Computed values

r2SCAN gives cubic GaRhRuV [F-43m] a total magnetic moment per atom of 0.25 μB/atom. r2SCAN+rVV10 gives monoclinic PuCs2I2Cl4 [C2/m] a total magnetic moment per atom of 0.00 μB/atom. r2SCAN+rVV10 predicts that monoclinic TaCoSe2 [P2_1/c] has a total magnetic moment per atom of 0.00 μB/atom. r2SCAN gives BaCa5 [P-62m] a total magnetic moment per atom of 0.02 μB/atom. r2SCAN+U gives trigonal FeYTeO6 [P-31c] a total magnetic moment per atom of 0.00 μB/atom. r2SCAN gives Ba5Pt2GaO11 [Pnma] a total magnetic moment per atom of 0.05 μB/atom. r2SCAN predicts that orthorhombic IrRhNiNb [Pmmm] has a total magnetic moment per atom of 0.17 μB/atom. r2SCAN gives tetragonal RuCoNbSc [P4mm] a total magnetic moment per atom of 0.30 μB/atom. r2SCAN+U predicts that orthorhombic RuCr2MnO8 [Cmmm] has a total magnetic moment per atom of 0.00 μB/atom. r2SCAN+U+rVV10 predicts that Cs2InVBr6 [Fm-3m] has a total magnetic moment per atom of 0.00 μB/atom. r2SCAN+U+rVV10 gives cubic WFr2Br6 [Fm-3m] a total magnetic moment per atom of 0.00 μB/atom. r2SCAN predicts that tetragonal RhNi12Fe3 [P4/mmm] has a total magnetic moment per atom of 1.21 μB/atom. r2SCAN gives monoclinic Pd8FeMn2 [C2/m] a total magnetic moment per atom of 0.00 μB/atom. r2SCAN+rVV10 predicts that monoclinic ZrBi2Rb3Te6 [C2/m] has a total magnetic moment per atom of 0.08 μB/atom. r2SCAN gives V15Au [Pmmm] a total magnetic moment per atom of 0.01 μB/atom. r2SCAN gives trigonal NpKF6 [P-31c] a total magnetic moment per atom of 0.25 μB/atom. r2SCAN gives orthorhombic Ru3TiO8 [Immm] a total magnetic moment per atom of 0.00 μB/atom. r2SCAN gives Fe4PtAl5 [P4/mmm] a total magnetic moment per atom of 0.00 μB/atom. r2SCAN+rVV10 predicts that triclinic ReAg2RbCl8 [P-1] has a total magnetic moment per atom of 0.17 μB/atom. r2SCAN predicts that orthorhombic FeMgGe [Pnma] has a total magnetic moment per atom of 0.00 μB/atom. r2SCAN gives orthorhombic IrRh5Cr6 [Immm] a total magnetic moment per atom of 0.00 μB/atom. r2SCAN predicts that Y2V4Zn3N3 [C2/c] has a total magnetic moment per atom of 0.00 μB/atom. r2SCAN gives rhombohedral RhCa3O6 [R-3] a total magnetic moment per atom of 0.00 μB/atom. r2SCAN predicts that orthorhombic Al6Ni6Sc [Immm] has a total magnetic moment per atom of 0.04 μB/atom.